Computed values

Crystal, Space group, Case, Method, Remark, Result
Zn2GeSiN4, P21, self-trapped hole, DFT (r2SCAN), no self-trapped carrier was found, polaron stabilization energy 0.00 eV
monoclinic aluminum niobate, -, small hole polaron, DFT (r2SCAN), -, polaron stabilization energy 0.95 eV; trap level above the valence band edge 2.08 eV; strain energy of the distorted lattice 1.13 eV; hopping barrier 0.35 eV
AgCdAlTe3, #8, small hole polaron, r²SCAN+rVV10, no self-trapped carrier was found, polaron stabilization energy 0.00 eV
antimony sulfate, #14, small hole polaron, DFT (r2SCAN), -, polaron stabilization energy 1.09 eV; trap level above the valence band edge 2.86 eV; strain energy of the distorted lattice 1.77 eV
Sr5Mo2N7, #2, small hole polaron, DFT (r2SCAN), -, polaron stabilization energy 0.34 eV; trap level above the valence band edge 0.76 eV; strain energy of the distorted lattice 0.42 eV
ZnAlON, Pmc21, self-trapped hole, DFT (r2SCAN), -, polaron stabilization energy 0.11 eV; trap level above the valence band edge 0.70 eV; strain energy of the distorted lattice 0.59 eV; hopping barrier 0.03 eV
Sr3ZnPtO6, #167, self-localized electron, DFT (r2SCAN), -, polaron stabilization energy 1.25 eV; level position below the CBM 2.64 eV; strain energy of the distorted lattice 1.39 eV
SrSi6N8, #44, small hole polaron, DFT (r2SCAN), -, polaron stabilization energy 0.30 eV; trap level above the valence band edge 1.08 eV; strain energy of the distorted lattice 0.78 eV; hopping barrier 0.12 eV